Compound & Space group & Theory & Shear modulus [GPa] & Young's modulus [GPa] \\
\hline
CePd2Al2 & P4/nmm & r2SCAN meta-GGA & 18 & 50 \\
alpha-sodium manganese(III) oxide & - & r2SCAN+U & 70 & 172 \\
AgZnGaTe3 & C222 & r2SCAN+rVV10 & 19 & 51 \\
PtGa24B7N32 & P1, No. 1 & r2SCAN meta-GGA & 116 & 293 \\